{"formula": "ZrTi3O8", "sg": "P-4m2, No. 115", "case": "-1.5% [110] uniaxial strain", "xc": "PBEsol", "elastic strain energy [meV/atom]": 1.310, "uniaxial stress σ (positive in tension) [GPa]": -2.212}
{"formula": "Cd2TeSe", "sg": "Cm, No. 8", "xc": "vdW-DF-cx", "cell volume per atom [Å^3/atom]": 31}